{"compound": "ThTiO4", "space_group": "P2_1/c", "method": "HSE06", "calculated bandgap [eV]": 4.59}